Computed values

Calculations on the (100) surface of NiRuSi₂ [No. 4] (13.7 Å thick) with PBEsol yield a calculated band gap of 0.00 eV.